DFT results

| Compound | Space group | System | Functional | Remark | Result |
|---|---|---|---|---|---|
| InGaZnO₄ glass | - | reaction Zn-O + HF → Zn-F + H-O of one molecule with one Zn-O bond, at one 2 Å bond picked for a low transition state, with the attacked Zn bonded to 4 O, and the leaving O to 1 Ga, 2 Zn and 1 In at angles of 111°, 120° and 122° to the bond | PBE0-D3(BJ) on r²SCAN+rVV10 geometries | a learned potential made the glass; the molecule falls apart with no barrier | computed E_g(Γ) of the product cell 3.31 eV |
| hexagonal Hf | P6₃/mmc, #194 | migration of the H interstitial | RPBE on rescaled r²SCAN geometries | the same calculation in r2SCAN missed its lab check on activation energies | E_m (3D diffusion, without ZPE) 0.44 eV; energy barrier to diffusion in 3D with zero-point vibrational energy from r2SCAN 0.40 eV |